PBEsol at r2SCAN's lattice run on α-Al2O3, P atom occupying an Al lattice site, defect charge -4, C1 point symmetry finished: length of the shortest P–O bond at the defect center = 1.833 Å